DFT results

DFT-r2SCAN predicts that Fe2Al3Ti5N10 [P3m1] has a net spin moment of 0.00 μB per atom.
DFT-r2SCAN predicts that LaO(O2) [Cmcm] has a ρ of 5.76 g/cm3, a formation energy ΔEcp relative to the most competing phases of 59 meV atom⁻¹ and a cohesion energy of 5.42 eV/atom.